[r2SCAN+U] RbU(PO4)2 in P-3m1, trigonal: magnitude of the spin contribution to the uranium magnetic moment in the presence of SOC = 0.82 μ_B, total spin mag. moment incl. SO coupling = 0.93 μB per formula unit
[r2SCAN+U+rVV10] CrGe2F6 in C2/c, monoclinic: net magnetization = 0.00 μ_B/atom
[r²SCAN] LaVS3 in Pnma, orthorhombic: shortest V–S distance = 2.30 Å, shortest La–S distance = 2.98 Å
[r²SCAN] ordered SrIn0.5Al1.5 in Cm, monoclinic: average Bader volume of Sr = 20.7 Å3, average Bader volume of In = 35.4 Å3, average Bader volume of Al = 26.8 Å3